Crystal; System; Theory; Remark; Built-in voltage (top electron barrier minus bottom, at zero displacement field) [V]
wurtzite Al0.67Sc0.33N(0001) film sandwiched between two Mo(110) electrodes under short-circuit boundary conditions; 8 cation planes thick, ordered alloy with zigzag chains of the rarer cation, bcc Mo strained to fit the film, abrupt single-domain model, with Al in place of all the outermost cations at its top interface; LDA on r²SCAN+rVV10 geometries; "not checked against measurements; such voltages were far off in lab checks, mostly with the wrong sign"; -0.04